We ran TASK on hydrogen interstitial near the interface between orthorhombic HfO2(100) and amorphous SiO2 (depth of 1.8 Å in amorphous SiO2 from interface 1, 1 O neighbor(s) in charge state +1, 1 Si neighbor(s) in charge state -1) (remark: one site in one model; the same calculation in HSE06 missed its lab check) and found that its position of the +1/-1 level above the valence-band top of orthorhombic HfO2 is 2.97 eV.